Calculated properties

ordered Sn0.25Si0.75 (P-4m2), neutral missing silicon atom (next to 4 Si), 32-atom simulation cell by r²SCAN → average outward relaxation of the first-neighbor shell around the defect -0.292 Å, maximum host-atom displacement Δr_max 0.360 Å
S2Se2VW (P3m1), neutral sulfur-on-tungsten antisite (next to 6 Se), 36-atom simulation cell by r2SCAN+D3(BJ) → average outward relaxation of the first-neighbor shell around the defect 0.107 Å, maximum host-atom displacement Δr_max 0.213 Å
rhombohedral KNbO3 (R3m), neutral missing oxygen atom, 35-atom simulation cell by r²SCAN → average outward relaxation of the first-neighbor shell around the defect 0.241 Å, maximum host-atom displacement Δr_max 0.346 Å
CaNiO8Sc4 (R3m), neutral missing nickel atom, 56-atom simulation cell by r²SCAN → average outward relaxation of the first-neighbor shell around the defect 0.445 Å, maximum host-atom displacement Δr_max 1.014 Å
BaLaPd2Sb2 (P-3m1), neutral missing palladium atom, 24-atom simulation cell by r²SCAN → average outward relaxation of the first-neighbor shell around the defect -0.005 Å, maximum host-atom displacement Δr_max 0.030 Å
CuSeTl (P4/nmm), neutral selenium-on-thallium antisite, 24-atom simulation cell by r2SCAN+rVV10 → average outward relaxation of the first-neighbor shell around the defect -0.015 Å, maximum host-atom displacement Δr_max 0.282 Å
Co2NiPt (I4/mmm), neutral platinum-on-cobalt antisite, 36-atom simulation cell by r²SCAN → average outward relaxation of the first-neighbor shell around the defect 0.045 Å, maximum host-atom displacement Δr_max 0.059 Å
GaMgPdRh (F-43m), neutral gallium-on-palladium antisite, 32-atom simulation cell by r²SCAN → average outward relaxation of the first-neighbor shell around the defect 0.048 Å, maximum host-atom displacement Δr_max 0.048 Å
AlCo3Sc2 (R-3m), neutral missing aluminum atom, 24-atom simulation cell by r²SCAN → average outward relaxation of the first-neighbor shell around the defect -0.085 Å, maximum host-atom displacement Δr_max 0.087 Å
AsCu4Sb3Sr2 (P-4m2), neutral missing copper atom (site 2 of 3), 30-atom simulation cell by r²SCAN → average outward relaxation of the first-neighbor shell around the defect -0.013 Å, maximum host-atom displacement Δr_max 0.058 Å
Fe3Sn7 (Im-3m), neutral tin-on-iron antisite, 40-atom simulation cell by r²SCAN → average outward relaxation of the first-neighbor shell around the defect 0.234 Å, maximum host-atom displacement Δr_max 0.307 Å
AuCu2NiZn4 (R-3m), neutral gold-on-nickel antisite, 32-atom simulation cell by r²SCAN → average outward relaxation of the first-neighbor shell around the defect 0.114 Å, maximum host-atom displacement Δr_max 0.133 Å